| Crystal | Space group | Functional | Result |
|---|---|---|---|
| Ba1 Hf1 O8 P2 | C2/m, No. 12 | GW (G₀W₀@r²SCAN) | calculated direct band gap 8.31 eV; spectral weight of the quasiparticle peak at the VBM 0.80; quasiparticle weight at the conduction band minimum 0.84; calculated band-gap energy (incl. SOC) 8.20 eV; calculated lowest direct bandgap including spin-orbit interaction 8.29 eV |
| LaIrAs | P63/mmc | r2SCAN meta-GGA | ⟨q_Bader⟩(La) 1.64 e; ⟨q_Bader⟩(Ir) -1.07 e; ⟨q_Bader⟩(As) -0.58 e |
| As1 H1 Na2 Sr1 | P4/mmm, No. 123 | r2SCAN meta-GGA | effective mass of electrons in the (001) plane 0.45 m_0; effective mass of electrons along the crystallographic c axis 0.43 m_0 |
| intermetallic HfPd4Pt3 | Immm, No. 71 | r2SCAN meta-GGA | energy width ΔE of the hyperbolic window 0.00 eV; mean imaginary dielectric constant ε₂ due to interband transitions at wavelengths of 800 to 2500 nm 49 |
| Ba2CuO2Cl | R-3m | r2SCAN meta-GGA | effective mass of electrons in the (001) plane 0.93 m_0; effective mass of electrons along the crystallographic c axis 7.2 m_0 |
| Ba2AlGe (barium aluminum germanide) | P2_1/m, No. 11 | r2SCAN meta-GGA | per-atom electron population of the occupied Ge(4p) states 3.8; DOS-weighted average of E − E_F over occupied Ge 4p states -1.81 eV |
| K3TlCl4 | I4/mmm | r²SCAN+rVV10 | conduction-band density-of-states effective mass 1.2 m_0; 300 K effective density of conduction-band states N_C 3.3e+19 cm⁻³; energy of the next conduction band above the lowest one 0.00 eV; m_h 0.58 m_0; density-of-states mass m_d* for holes 1.5 m_0; effective density of states in the valence band at 300 K 4.8e+19 cm⁻³ |
| intermetallic ScMgIrZn | F-43m, No. 216 | r2SCAN meta-GGA | mean atoms-in-molecules (AIM) basin volume for Sc 10.4 Å³; mean atoms-in-molecules (AIM) basin volume for Mg 5.4 Å³; mean atoms-in-molecules (AIM) basin volume for Ir 30.9 Å³; mean atoms-in-molecules (AIM) basin volume for Zn 19.0 Å³ |
| Cl12 Re1 Se2 | Fdd2, No. 43 | r²SCAN+rVV10 | calculated bandgap 1.57 eV |
| intermetallic Zr3VRu4 | P4/mmm, No. 123 | r2SCAN meta-GGA | shear modulus μ 84.9 GPa; tensile modulus 223 GPa; Poisson's ratio 0.31; ρ 9.24 g/cm^3; bulk modulus under hydrostatic loading 200 GPa; universal anisotropic index 0.29 |
| Ca3Y2ScTe6 (calcium yttrium scandium telluride) | C2/m, No. 12 | r²SCAN+rVV10 | L* 44; CIELAB red-green coordinate a* 0.00; CIELAB yellow-blue coordinate b* -16; chroma in the CIE L*a*b* colour space 16 |
| intermetallic CaAu2 | P6/mmm, No. 191 | r2SCAN meta-GGA | N_3d(E_F) of Ca in states/(eV·Ca atom) 0.26; N_5d(E_F) of Au in states/(eV·Au atom) 0.048 |
| half-Heusler TiPdSn | F-43m | r2SCAN meta-GGA | mean atoms-in-molecules (AIM) basin volume for Ti 11.7 Å³; mean atoms-in-molecules (AIM) basin volume for Pd 23.2 Å³; mean atoms-in-molecules (AIM) basin volume for Sn 23.8 Å³ |
| intermetallic FeCoGa2 | I4/mmm, No. 139 | r2SCAN meta-GGA | ρλ figure of merit along the worst transport axis 27.7 ×10⁻¹⁶ Ω m² |
| Sc4CSe2S | P2/m | r2SCAN meta-GGA | mean atoms-in-molecules (AIM) basin volume for Sc 10.6 Å³; mean atoms-in-molecules (AIM) basin volume for C 19.6 Å³; mean atoms-in-molecules (AIM) basin volume for Se 27.9 Å³; mean atoms-in-molecules (AIM) basin volume for S 24.1 Å³ |
| KBOC | R3m, No. 160 | r2SCAN meta-GGA | per-atom electron population of the occupied K(3p) states 6.0; potassium 3p band centre (filled states only, valence band top at zero) -10.98 eV; per-atom electron population of the occupied B(2p) states 1.1; boron 2p band centre (filled states only, valence band top at zero) -5.44 eV; per-atom electron population of the occupied O(2p) states 4.9; oxygen 2p band centre (filled states only, valence band top at zero) -3.28 eV |